r2SCAN predicts that an O atom (bonded to 3 In and 1 Ga at 1.99 to 2.21 Å) in amorphous In-Ga oxide (In:Ga = 2:1) (defect-free, quenched sample 4) (remark: such values missed their lab check; a learned potential made the glass) has a C_Q(¹⁷O) of 1.61 MHz and an asymmetry parameter η of the electric field gradient tensor of 0.49.
rev-vdW-DF2 gives Co(acac)3 adsorbed on Si-terminated CoSi2(111) precovered with 4.0 I per nm² (1.49 nm² cell, acac: acetylacetonate) a Bader charge on the adsorbate (net) of -0.08 e, a work function change upon adsorption, ΔΦ of -0.26 eV and a harmonic ν_max of the adsorbate of 3113 cm-1.
LC-ωPBE-D3(BJ)/SMD//B3LYP-D4 with no outer waters predicts that the aqueous half-reaction [TiOCl2(H2O)3] + H⁺ + e⁻ ⇌ [TiCl2(OH)(H2O)3] (remark: the same calculation in ωB97M-V/SMD missed its lab check; the method's mean absolute error on like measurements is 0.44 V; a structure keeps a stray imaginary mode) has a standard half-cell reduction potential versus SHE of 0.32 V.
rev-vdW-DF2//r2SCAN+rVV10 predicts that the reaction O-H* + SiH(NMe2)3 → O-SiH(NMe2)2* + HNMe2 (first ligand exchange) on hydroxylated m-HfO2(001) (7.6 bridging OH nm⁻²) (simulation cell of area 1.06 nm²) (remark: r2SCAN+rVV10 missed its lab check on barriers; the path ends above the lowest product, and the step's own rise may be far lower) has an overall kinetic barrier (largest E_later − E_earlier over all pairs of states, counting desorption) of 1.31 eV.
r2SCAN with HSE06 band edges + a polaron self-interaction correction predicts that Ge on Se's site in MgZn7Se8 in F-43m (an ordered alloy, on the 16e site with 4 Zn neighbours at a mean 2.47 Å) (remark: may be too deep; the host's gap may be too narrow) has a charge-state transition level (-/2-) referenced to the VBM of 2.11 eV and a charge-state transition level (-/2-) under the CBM of 0.38 eV.
LAK on r2SCAN geometries gives bulk ZnSe (F-43m) in which 1.56% of the selenium sites are occupied by iodine (impurity density 3.4×10²⁰ cm⁻³) (periodic charge-neutral doping, pristine r2SCAN lattice constants, SOC not included) (remark: not checked against measurements) a Fermi level referenced to the CBM in the charged, jellium-compensated undoped cell with as many conduction electrons of 0.803 eV.
ωB97M-V//r2SCAN+rVV10 gives the reaction O-SiCl3* + H2O → O-SiCl2(OH)* + HCl (co-reactant's ligand exchange; following O-H* + SiCl4 → O-SiCl3* + HCl; the grafted Si is bonded to one O of the surface) on amorphous InGaZnO4 with 6.9 OH per nm² (1.16 nm² cell) (remark: not checked against measurements; one patch of a glass that a learned potential made) a precursor-state adsorption energy before reaction (negative = bound) of -0.73 eV, an E(separated products) − E(separated reactants) of -0.17 eV, a reaction energy from separated reactants to separated products, best site found of -0.49 eV, a ΔE_rxn from the separated reactants to the adsorbed products, prior to desorption of -0.50 eV and a ΔE_des of the gaseous product of 0.32 eV.
HSE06 ΔSCF on r2SCAN+rVV10 geometries predicts that a surface Ga atom (bonded to 3 N, and to O of the adsorbate; 1.8 Å below the adsorbate-free surface's top heavy atom) beside reacted atomic O (turned into H2NO (with NH2 from the slab, on Ga)) on GaN(10-10) with one NH2 adsorbed at each top-layer Ga site and one H at each top-layer N site (θ = 1.01 nm⁻²) (remark: its lab check passed, but had no case like this; its calibration, in a metal, may not carry over; other products may be lower) has a Ga 2p3/2 binding energy (referenced to the vacuum level of the adsorbate-free surface, calibrated to one measured line) of 1121.30 eV.
ωB97M-V/SMD//B3LYP-D4 with 12 explicit outer waters and a learned potential's vibrations predicts that the aqueous conversion of [Cu(C6H5N3)2(H2O)2]⁺ (tetrahedral, singlet, ligand bound by 2 ring N, protonated at ring N ×2) to [Cu(C6H5N3)2(H2O)]⁺ (T-shaped, singlet, ligand bound by 2 ring N, protonated at ring N ×2) (balanced by liquid water; ligand, in any protonation state: benzotriazole) (remark: not checked against measurements; unsure by about 10 kJ/mol) has a standard ΔG at 25 °C of 10.0 kJ mol⁻¹.
DD-r2SCAN gives a Ga-on-As antisite complexed with a vacancy on the As sublattice in zinc-blende gallium arsenide (net magnetization 1 μB (q = 0), 0 μB (q = -1), metastable geometry for q = -1) (remark: such values missed their lab check) a vertical photoluminescence energy for electron capture at charge 0 of 0.57 eV, a vertical optical ionization energy, electron to the conduction band, initial charge state -1 of 0.97 eV, an Eem^vert (h⁺ capture, initial q = -1) of 0.38 eV and a vertical photoionization energy for hole emission from charge state 0 of 0.78 eV.
r2SCAN ΔSCF predicts that Si-site B complexed with Si-site Mg in quartz (silica) in P3221 (charge -1, atom: O with 1 O at 1.57 Å, 1 Si at 1.82 Å and 1 Mg at 1.92 Å, part of the defect) (remark: such values missed their lab check) has an O 1s BE shift due to initial-state effects, relative to the perfect lattice of -0.13 eV.
r2SCAN on PBEsol geometries gives randomly placed I atoms on W sites in tungsten in Im-3m (3.0 defects per 100 lattice sites) a density of states at the Fermi level of 0.43 states/(eV atom).
rev-vdW-DF2 gives the reaction NiCl2* → NiCl* + Cl* on Si-terminated NiSi2(111) precovered with 15.6 Si per nm² (1.15 nm² cell) (remark: this method puts whole depositions too far uphill; an adsorbed state may be short-lived; it may split as it lands) a surface reaction energy ΔE, each adsorbate in its own cell of -0.39 eV.
r2SCAN gives a Ga atom (bonded to 4 O; to 5 O without the defect; 2.94 Å from the defect) at an O vacancy (charge +2; the missing O was bonded to 1 In and 2 Ga; nearest metals Ga at 1.7 Å, Ga at 1.8 Å, In at 2.1 Å, Ga at 2.9 Å and Ga at 3.2 Å) in amorphous In-Ga oxide (In:Ga = 1:1) (remark: not checked against measurements; a learned potential made the glass; includes a lasting rearrangement of the glass; without the cell's charged background, about 0.2 eV higher per unit of positive charge; with the core hole its sign may differ) an initial-state Ga 1s core-level shift (CLS) from the mean Ga binding energy in the defect-free film of -0.21 eV and an initial-state gallium 1s core-electron binding energy minus that of the same atom without the defect of 0.07 eV.
harmonic transition-state theory on r2SCAN+rVV10//rev-vdW-DF2 gives the reaction CH3CHCH2N(CH3)CH3* → CH3CHCHN(CH3)CH3* + H* on Ni/Si-terminated NiSi(010) (axes b < a < c) (remark: the same calculation in rev-vdW-DF2 missed its lab check on barriers; a much lower path may exist) a log10 of the forward rate constant in s⁻¹ at 200 °C of 1.2, a log10 of the forward rate constant in s⁻¹ at 300 °C of 3.6, a log10 of the forward rate constant in s⁻¹ at 400 °C of 5.2 and a common logarithm of the rate constant of the back reaction in s⁻¹ per site, at 300 °C and unit coverages of 3.7.
r2SCAN+rVV10//rev-vdW-DF2 predicts that the reaction MoO2Br2* → MoO2Br* + Br* on Si-terminated tetragonal MoSi2(112) precovered with 12.1 O per nm² (1.24 nm² cell) (remark: this method puts whole depositions too far uphill; the surface itself rearranges; the layer rearranges into a higher form than its reference, and a lower one may exist; it may split as it lands; the layer has a lower arrangement that the search missed; may include a further rebuilding of the surface) has a surface reaction energy ΔE, each adsorbate in its own cell of -0.09 eV.